{"formula": "amorphous WO3 with 4.1 OH per nm² (a model of tungsten's native oxide), carrying the product of Mo(C6H6)2 → Mo(C6H6)* + C6H6", "case": "reaction Mo(C6H6)* + H2 → MoH(C6H6)* + H* (with that H on an atom that held the fragment), 1.46 nm² supercell, gas pressure 10 Pa", "xc": "transition-state theory on r2SCAN+rVV10", "remark": "not checked against measurements; a higher saddle may lie on the way; a lower path may exist; a spin crossing wasn't calculated; its electronic state is in doubt; one patch of a glass that a learned potential made; the precursor's own reaction is doubtful; with estimated vibrations", "log10 of the forward prefactor in s⁻¹ at 250 °C, with the adsorbed state as the initial state": 13.2, "log10 of the rate constant from the adsorbed state in s⁻¹ at 250 °C": 3.4}
{"formula": "bare tungsten(110)", "case": "trimethylaluminium adsorbed on a full inhibitor layer of aniline (bound by aniline → C6H6N* + ½ H2; 2.7 per nm²), less one molecule per cell,, 1.48 nm² periodic slab model", "xc": "optB88-vdW//r2SCAN+rVV10", "remark": "not checked against measurements", "molecular adsorption energy (negative if bound) [eV]": -1.72}
{"formula": "hydroxylated monoclinic HfO2(-111) surface with 2.3 terminal and 2.3 bridging OH groups per nm²", "case": "reaction O-H* + Ru(EtCp)2 → O-Ru(EtCp)* + EtCpH (Ru(EtCp)2 = bis(ethylcyclopentadienyl)ruthenium) at a full inhibitor layer of (dimethylamino)trimethylsilane (bound by SiMe3(NMe2) + H* → SiC3H9* + C2H7N; 3.1 per nm²), 1.31 nm² supercell, gas pressure 10 Pa", "xc": "transition-state theory on rev-vdW-DF2//r2SCAN+rVV10", "remark": "not checked against measurements; crowded by its periodic images; from a constrained structure, not a true saddle; the final products' energy is unknown; with estimated vibrations", "log10 of the net turnover frequency in s⁻¹ at 150 °C, neglecting competing reactions": -69.3, "log10 of the net turnover frequency in s⁻¹ at 250 °C, neglecting competing reactions": -56.3, "log10 of the net turnover frequency in s⁻¹ at 350 °C, neglecting competing reactions": -47.4}
{"formula": "wurtzite-phase ZnO(0001) hydroxylated to a coverage of 5.6 bridge-bonded OH per nm²", "case": "reaction MoCl5 → MoCl4* + Cl* at a full inhibitor layer of aniline (bound by aniline + OH* → C6H6N* + H2O; 4.9 per nm²), 1.44 nm² supercell, gas pressure 10 Pa", "xc": "transition-state theory on optB88-vdW//r2SCAN+rVV10", "remark": "not checked against measurements; a structure isn't fully relaxed; from a constrained structure, not a true saddle; the adsorbed precursor is ionized, so this holds only at about one per cell; the polar slab has an unscreened field; with estimated vibrations", "log10 of the rate constant from the adsorbed state in s⁻¹ at 400 °C": -41.4}
{"formula": "TiN (100), bare", "case": "reaction [C7H8N]* + MoO2Cl2 → Cl* + [C7H8N]MoO2Cl at a full inhibitor layer of p-toluidine (bound by toluidine → C7H8N* + ½ H2; 5.6 per nm²), 1.78 nm² supercell, gas pressure 10 Pa", "xc": "transition-state theory on optB88-vdW//r2SCAN+rVV10", "remark": "not checked against measurements; from a constrained structure, not a true saddle; other bonds change too; the final products' energy is unknown; the top may be a constrained point on the way into the layer; with estimated vibrations", "log10 of the net turnover frequency in s⁻¹ at 250 °C, neglecting competing reactions": -47.9, "log10 of the net turnover frequency in s⁻¹ at 400 °C, neglecting competing reactions": -37.7, "log10 of the net turnover frequency in s⁻¹ at 550 °C, neglecting competing reactions": -31.2}
{"formula": "bare C54-TiSi2(001)", "case": "H2 adsorbed on a full inhibitor layer of acetic acid (bound by AcOH → C2H3O2* + H*; 3.2 per nm²), 1.57 nm² cell", "xc": "RPBE//r2SCAN+rVV10", "remark": "r2SCAN+rVV10 missed its lab check on layers' densities and losses; the slab has a lower form", "molecular adsorption energy (negative if bound) [eV]": 0.03}
{"formula": "4H-SiC(0001) surface with one OH group bonded to each topmost Si", "case": "reaction O-H* + HfCp(NMe2)3 → O-Hf(NMe2)3* + CpH (HfCp(NMe2)3 = (cyclopentadienyl)tris(dimethylamido)hafnium), 0.98 nm² periodic slab model", "xc": "HSE06-D3(BJ)//r2SCAN+rVV10", "remark": "not checked against measurements; on the hexagonally stacked one of this polytype's two terraces; other bonds change too; the gaseous product is hardly bound there", "energy of the adsorbed products relative to the separated reactants [eV]": -0.69}
{"formula": "bare Co(0001)", "case": "reaction MoCl5 → MoCl5* (between the inhibitors) at a full inhibitor layer of ethanol (bound by EtOH → C2H5O* + ½ H2; 5.4 per nm²), 1.47 nm² cell", "xc": "optB88-vdW//r2SCAN+rVV10", "remark": "not checked against measurements; its electronic state is in doubt; the inhibitors move aside, over an unknown barrier; the top may be a constrained point on the way into the layer", "ΔETS (vs. separated reactants) [eV]": -1.24}
{"formula": "distorted cubic TaN(100), bare", "case": "reaction MoCl5 → MoCl4* + Cl*, 1.54 nm² periodic slab model", "xc": "optB88-vdW//r2SCAN+rVV10", "remark": "r2SCAN+rVV10 missed its lab check on barriers; a structure isn't fully relaxed; from a constrained structure, not a true saddle; its electronic state is in doubt; the ideal slab's distortion is peculiar to this cell", "ΔETS (vs. separated reactants) [eV]": -6.74}
{"formula": "amorphous Ta2O5 with 4.7 OH per nm², carrying the product of O-H* + Mo(PhEt)2 → O-Mo(PhEt)(PhEt·H)*", "case": "reaction Mo(PhEt)(PhEt·H)* + H2 → MoH(PhEt)(PhEt·H)* + H* (with that H on an atom that held the fragment), 1.27 nm² cell", "xc": "r2SCAN+rVV10", "remark": "one patch of a glass that a learned potential made; the precursor's own reaction is doubtful; the reference surface isn't in its lowest form; the slab has a lower form; the surface rearranged as it relaxed", "length of the new H-O bond in the product [Å]": 0.97, "length of the new Mo-H bond in the product [Å]": 1.67}
{"formula": "a-SiO2 with a surface OH coverage of 4.1 per nm²", "case": "MoCl5 adsorbed on a full inhibitor layer of (dimethylamino)dimethyl(octyl)silane (bound by SiMe2(nOct)(NMe2) + H* → SiC10H23* + C2H7N; 2.8 per nm²), less one molecule per cell,, 1.45 nm² supercell, gas pressure 10 Pa", "xc": "transition-state theory on r2SCAN+rVV10", "remark": "not checked against measurements; a better pose may have been missed; one patch of a glass that a learned potential made; the reference layer relaxed to a lower form; the slab has a lower form; with estimated vibrations", "lg θeq for molecular adsorption at 400 °C, with no reactions considered": -8.6}
{"formula": "bare copper(111)", "case": "reaction AlEt3 → C6H14Al* + H* (by C-H scission; AlEt3 = triethylaluminium) at a full inhibitor layer of aniline (bound by aniline → C6H6N* + ½ H2; 5.4 per nm²), 1.48 nm² supercell, gas pressure 10 Pa", "xc": "transition-state theory on rev-vdW-DF2//r2SCAN+rVV10", "remark": "not checked against measurements; from a constrained structure, not a true saddle; with estimated vibrations", "Arrhenius activation energy Ea with the adsorbed state as initial state, T = 250 °C [eV]": 4.10, "log10 of the rate constant from the adsorbed state in s⁻¹ at 250 °C": -27.0, "base-10 logarithm of the reactive sticking coefficient, 250 °C": -40.9}
{"formula": "AlN(0001), with NH2 on three in four of the top Al atoms and NH3 on the rest, carrying the product of N-H* + Mo(NMe2)4 → N-Mo(NMe2)3* + HNMe2", "case": "reaction Mo(NMe2)3* + H2 → MoH(NMe2)2* + HNMe2, 1.00 nm² periodic slab model", "xc": "optB88-vdW//r2SCAN+rVV10", "remark": "not checked against measurements; its electronic state is in doubt; the gaseous product is hardly bound there; the polar slab has an unscreened field; the precursor's own reaction is doubtful; the reference surface relaxed to a lower form", "energy of the adsorbed products relative to the separated reactants [eV]": 0.66}
{"formula": "OH-terminated disordered RuO2 layer on Ru(0001) at 3.8 OH/nm², modelling native ruthenium oxide", "case": "reaction [C4H9S]* + MoCl5 → Cl* + [C4H9S]MoCl4 at a full inhibitor layer of butanethiol (bound by BuSH + OH* → C4H9S* + H2O; 3.8 per nm²), 1.57 nm² supercell, gas pressure 10 Pa", "xc": "transition-state theory on rev-vdW-DF2//r2SCAN+rVV10", "remark": "not checked against measurements; an unconfirmed saddle; its electronic state is in doubt; one patch of a glass that a learned potential made; the adsorbed precursor is ionized, so this holds only at about one per cell; with estimated vibrations", "log10 of the net turnover frequency in s⁻¹ at 250 °C, neglecting competing reactions": 3.1, "log10 of the net turnover frequency in s⁻¹ at 400 °C, neglecting competing reactions": 3.0, "log10 of the net turnover frequency in s⁻¹ at 550 °C, neglecting competing reactions": 2.2}
{"formula": "amorphous Si3N4 with surface densities of 4.3 NH2 and 4.3 NH per nm²", "case": "reaction Si(NCO)4 → SiC4N4O4* (in which the surface's Si-N bond parts), 1.16 nm² periodic slab model", "xc": "rev-vdW-DF2//r2SCAN+rVV10", "remark": "r2SCAN+rVV10 missed its lab check on barriers; its edge-sharing tetrahedra may be unusually reactive; one patch of a glass that a learned potential made; the adsorbed and transition states count from slightly different forms of the surface; the reference surface relaxed to a lower form; the slab has a lower form; the surface rearranged as it relaxed", "activation barrier relative to the adsorbed state [eV]": 0.70}
{"formula": "amorphous MoO3 with 4.1 OH per nm² (a model of molybdenum's native oxide), carrying the product of O-H* + Ru(acac)3 → O-Ru(acac)2* + Hacac", "case": "H2 adsorbed, 1.46 nm² cell", "xc": "transition-state theory on HSE06-D3(BJ)//r2SCAN+rVV10", "remark": "not checked against measurements; one patch of a glass that a learned potential made; the precursor's own reaction is doubtful", "Arrhenius E_des for intact molecular desorption at 250 °C [eV]": 0.01, "log10 k_des (k_des in s⁻¹) for desorption of the intact molecule at 150 °C": 12.2, "log10 k_des (k_des in s⁻¹) for desorption of the intact molecule at 250 °C": 12.3, "log10 k_des (k_des in s⁻¹) for desorption of the intact molecule at 350 °C": 12.3, "log10 k_des (k_des in s⁻¹) for desorption of the intact molecule at 450 °C": 12.3}
{"formula": "bare Mo(110) versus α-cristobalite SiO2(101) with 4.9 OCH3 per nm²", "case": "initial uptake of MoOCl4 with no inhibitor, partial pressure of the precursor: 10 Pa", "xc": "transition-state theory on r2SCAN+rVV10 (no better than guessing on published processes)", "remark": "this method missed its lab check on sticking probabilities; first steps on ideal surfaces, not a film's selectivity; the limits are for a further step that takes 1 s or no time; this approach missed its lab check on selectivity; uptake on Mo(110) may be too high", "lower limit of log10 of the uptake rate on Mo(110) over that on methoxylated cristobalite (250 °C)": 11.5, "lower limit of log10 of the uptake rate on Mo(110) over that on methoxylated cristobalite (400 °C)": 10.1, "lower limit of log10 of the uptake rate on Mo(110) over that on methoxylated cristobalite (550 °C)": 9.2, "upper limit of log10 of the uptake rate on Mo(110) over that on methoxylated cristobalite (250 °C)": 14.1, "upper limit of log10 of the uptake rate on Mo(110) over that on methoxylated cristobalite (400 °C)": 15.1, "upper limit of log10 of the uptake rate on Mo(110) over that on methoxylated cristobalite (550 °C)": 15.7}
{"formula": "GaN(0001) with 75% of the surface Ga atoms bearing OH and 25% bearing H2O", "case": "reaction O-H* + Hf(NMe2)4 → O-Hf(NMe2)3* + HNMe2 (with further changes of bonds; Hf(NMe2)4 = tetrakis(dimethylamido)hafnium), 1.05 nm² supercell, gas pressure 10 Pa", "xc": "transition-state theory on HSE06-D3(BJ)//r2SCAN+rVV10", "remark": "r2SCAN+rVV10 missed its lab check on sticking probabilities; a lower path may exist; a lower, reacted state exists; other bonds change too; the polar slab has an unscreened field; the slab has a lower form", "log10 of the net turnover frequency in s⁻¹ at 150 °C, neglecting competing reactions": 2.0, "log10 of the net turnover frequency in s⁻¹ at 250 °C, neglecting competing reactions": 0.4, "log10 of the net turnover frequency in s⁻¹ at 350 °C, neglecting competing reactions": -0.6, "log10 of the net turnover frequency in s⁻¹ at 450 °C, neglecting competing reactions": -1.4}
{"formula": "Cl-terminated Si0.5Ge0.5(100)-(2×1) (one Cl per dimer atom)", "case": "SiH3Cl adsorbed, 1.22 nm² periodic slab model", "xc": "ωB97M-V//r2SCAN+rVV10", "remark": "not checked against measurements; one random arrangement of the alloy", "molecular adsorption energy (negative if bound) [eV]": -0.23}
{"formula": "bare Pt(111)", "case": "reaction Hf(NMe2)4 → Hf(NMe2)3* + NMe2* (Hf(NMe2)4 = tetrakis(dimethylamido)hafnium) at a full inhibitor layer of butylphosphonic acid (bound by BuPO3H2 → PC4H10O3* + ½ H2; 4.8 per nm²), less one molecule per cell,, 1.67 nm² cell, gas at 10 Pa", "xc": "transition-state theory on r2SCAN+rVV10", "remark": "not checked against measurements; a surface atom is drawn up, over an unknown barrier; from a constrained structure, not a true saddle; the reference layer relaxed to a lower form; with estimated vibrations", "log10 of the forward prefactor in s⁻¹ at 250 °C, with the adsorbed state as the initial state": 11.7, "log10 of the rate constant from the adsorbed state in s⁻¹ at 250 °C": -28.5}
{"formula": "bare WC(0001), W termination", "case": "reaction Hf(NEtMe)4 → C12H31HfN4* + H* (by C-H scission; Hf(NEtMe)4 = tetrakis(ethylmethylamido)hafnium), 0.88 nm² periodic slab model", "xc": "r2SCAN+rVV10", "remark": "this method missed its lab check on barriers; crowded by its periodic images", "ΔETS (vs. separated reactants) [eV]": -3.53}
{"formula": "bare ruthenium(0001)", "case": "reaction Ru(EtCp)2 → C14H17Ru* + H* (by C-H scission; Ru(EtCp)2 = bis(ethylcyclopentadienyl)ruthenium) at a full inhibitor layer of (dimethylamino)dimethyl(3,3,3-trifluoropropyl)silane (bound by SiMe2(C2H4CF3)(NMe2) → SiC7H15NF3* + ½ H2; 1.9 per nm²), less one molecule per cell,, 1.57 nm² periodic slab model", "xc": "r2SCAN+rVV10", "remark": "not checked against measurements; an unconfirmed saddle", "ΔETS (vs. separated reactants) [eV]": -1.12, "activation barrier relative to the adsorbed state [eV]": 0.62, "transition-state energy difference between the inhibited and uninhibited surfaces (inhibited − uninhibited, each at its best site) [eV]": 1.17}
{"formula": "hydroxylated hexagonal La2O3(0001), with 10.0 OH per nm²", "case": "tricarbonyl(trimethylenemethane)ruthenium adsorbed, 1.20 nm² cell", "xc": "r2SCAN+rVV10", "remark": "includes a rearrangement of the surface; the slab has a lower form; the surface has many forms, and lower ones may exist", "adsorption-induced change in cell dipole moment, positive with the positive end outward [e Å]": -0.15, "zero-point correction to the adsorption energy, ΔE_ZPE [eV]": 0.02, "harmonic entropy change of adsorption, ΔS_ads(250 °C, 1 bar) [J/(mol K)]": -176}
{"formula": "pristine Ge(100) with tilted dimers in a p(2×2) arrangement", "case": "reaction PH2(tBu) → PH2* + tBu* (PH2(tBu) = (tert-butyl)phosphine), 1.28 nm² supercell, gas pressure 10 Pa", "xc": "transition-state theory on r2SCAN+rVV10", "remark": "this method missed its lab check on sticking probabilities; a higher saddle may lie on the way; a lower path may exist; a structure isn't fully relaxed; an approximate top, which may be no true saddle; the product may have a lower form; with estimated vibrations", "log10 of the net turnover frequency in s⁻¹ at 150 °C, neglecting competing reactions": -10.3, "log10 of the net turnover frequency in s⁻¹ at 250 °C, neglecting competing reactions": -5.9, "log10 of the net turnover frequency in s⁻¹ at 350 °C, neglecting competing reactions": -4.2, "log10 of the net turnover frequency in s⁻¹ at 450 °C, neglecting competing reactions": -3.6}
{"formula": "OH/H-terminated Si(100)-(2×1) (one of each per dimer, all OH on the same side of the dimer row)", "case": "reaction Ru(dmbd)(CO)3 → Ru(dmbd)(CO)2* + CO (Ru(dmbd)(CO)3 = tricarbonyl(2,3-dimethylbutadiene)ruthenium), 1.18 nm² periodic slab model", "xc": "r2SCAN+rVV10", "length of the new Ru-O bond in the product [Å]": 2.25}
{"formula": "bare CoSi2(111), ending in a Si-Co-Si trilayer", "case": "reaction HfCl4 → HfCl3* + Cl* at a full inhibitor layer of aniline (bound by aniline → C6H6N* + H*; 3.6 per nm²), 1.10 nm² cell", "xc": "optB88-vdW//r2SCAN+rVV10", "remark": "not checked against measurements", "energy of the adsorbed products relative to the separated reactants [eV]": -0.01}
{"formula": "a-Al2O3 with a surface OH coverage of 7.2 per nm²", "case": "bis(acetylacetonato)dicarbonylruthenium adsorbed, 2.22 nm² supercell, gas pressure 10 Pa", "xc": "transition-state theory on ωB97M-V//r2SCAN+rVV10", "remark": "not checked against measurements; one patch of a glass that a learned potential made; the slab has a lower form", "lg θeq for molecular adsorption at 250 °C, with no reactions considered": -3.0}
{"formula": "bare molybdenum(110)", "case": "reaction Mo(cht)(CO)3 → Mo(cht)(CO)2* + CO* (Mo(cht)(CO)3 = tricarbonyl(cycloheptatriene)molybdenum) at a full inhibitor layer of acetic acid (bound by AcOH → C2H3O* + O* + ½ H2; 3.9 per nm²), 1.54 nm² periodic slab model", "xc": "r2SCAN+rVV10", "remark": "not checked against measurements; a spectator ligand has slipped on or left its metal; from a constrained structure, not a true saddle; the top may be a constrained point on the way into the layer", "ΔETS (vs. separated reactants) [eV]": 0.38, "activation barrier relative to the adsorbed state [eV]": 1.21, "transition-state energy difference between the inhibited and uninhibited surfaces (inhibited − uninhibited, each at its best site) [eV]": 5.98}